MoOI* → MoO* + I* on Mo(111) | rev-vdW-DF2 | r(Mo···I) of the scissile bond in the transition structure: 4.29 angstrom | absolute value of the transition-state imaginary frequency, frozen slab: 31 cm⁻¹ | net Bader charge on the adsorbate in the activated complex: -1.22 e | ΔZPE‡ (forward): -0.01 eV
MoOI3(a) → MoOI2(a) + I(a) on the Si-terminated (112) face of the tetragonal polymorph of MoSi2 | rev-vdW-DF2 (remark: the saddle has no imaginary mode on a rigid slab; the barrier may be too low, as DFT didn't follow the whole path) | r(Mo···I) of the scissile bond in the transition structure: 3.92 angstrom | net Bader charge on the adsorbate in the activated complex: -2.09 e | ΔZPE‡ (forward): 0.00 eV